Calculated properties

[r2SCAN+rVV10] ZnSn0.625Ge0.375As2 (I-42d), random alloy: formation energy = -0.2 eV atom⁻¹
[DFT (r2SCAN)] tetragonal perovskite SnTiO3 (110), terminated by half a layer of O over TiSnO, from the bulk band edges: electron affinity (EA) = 4.3 eV
[DFT (r2SCAN)] Cu2Zn0.75Mn0.25SiS4 (Pmn2_1), statistically disordered mixed crystal: formation energy = -0.7 eV atom⁻¹
[r2SCAN+rVV10] C28H26Mn2N4O10 (P-1), (011) surface, ending in H (out of CH) over 2 H (out of C3H3O), 2 H, half a plane of C, C3HO (out of C3H3O), H, C (out of CH) and CHNO: perpendicular relaxation of the outermost hydrogen atoms away from the slab's central plane = 0.01 Å
[hybrid DFT (HSE06)] 3C-SiC (F-43m), B on C's site next to a vacancy of Si (remark: B_C–v_Si(-1) can rearrange into a lower defect): magnetic moment (q = -1) = 2 μ_B
[DFT (r2SCAN)] DyPd2Ga (Pnma), (101) surface, ending in Dy over Dy and Pd2Ga: mean tensile surface stress (τ11 + τ22)/2 = 0.6 N/m
[DFT (r2SCAN)] Ca2BN2F (001) (Pnma), terminated by Ca over N, from the bulk band edges: E_vac − E_VBM = 5.1 eV
[DFT (r2SCAN)] D022 Ni3Ta (101) (I4/mmm), terminated by half a layer of Ni over Ni and Ta: mean tensile surface stress (τ11 + τ22)/2 = 2.3 N/m
[r2SCAN+U] MoInBa2O6 (101) (I4/mmm), terminated by half a layer of In over BaO3, from the bulk band edges: electron affinity (EA) = 2.7 eV
[r2SCAN+U] Ta2VO6 (P42/mnm), (100) surface, ending in 2 O over O: perpendicular relaxation of the outermost oxygen atoms away from the slab's central plane = 0.13 Å
[DFT (r2SCAN)] Zr2Co2In (P4/mbm), dilute Si solute (remark: it replaces Co): solution enthalpy at the solid solubility limit = 0.47 eV, solute relaxation volume = 2.9 Å³ per solute atom
[r2SCAN with HSE06 band edges] In4Bi3S10 (P-1), Se_S defect, site 2i at 0.37 0.52 0.9: no-phonon line energy for hole trapping by the defect in charge state +1 = 0.91 eV, Franck–Condon shift for hole capture at charge +1 = 0.42 eV, average vibrational quantum for hole capture by a center of charge +1 = 14 meV, lower bound on the HR factor for hole capture at charge +1 = 30.6, classical energy barrier for hole capture by multiphonon emission at charge +1 = 0.14 eV, peak photon energy emitted if hole capture by the +1 charge state is radiative = 0.49 eV